First-principles data

ordered Ge0.625Si0.375 (space group #115) / PBEsol / calculated largest energy gap near the Fermi level 0.313 eV / calculated E_LUMO − E_HOMO 0.313 eV
ordered Hg0.75Zn0.25S (space group #215), Sb at the Zn position, 1 in every 4 substituted / HSE06 / calculated largest energy gap near the Fermi level 1.002 eV / calculated E_LUMO − E_HOMO 0.000 eV